DFT results

| compound | symmetry | system | theory | ⁹¹Zr nuclear quadrupole coupling constant (NQCC) [MHz] | site spin magnetisation (Voronoi-cell integration) [electrons] |
|---|---|---|---|---|---|
| monoclinic ZrO2 | P21/c | N on O's site next to Sc on Zr's site, charge +1, spin 1/2, on the O site with 3 Zr at a mean 2.09 Å, about C1 symmetry, nucleus: Zr with 6 O at 2.06 to 2.27 Å and 1 N at 2.25 Å, 2.25 Å from the atom with the most spin | DD-PBE0 on HSE06 geometries | 20.8 | -0.004 |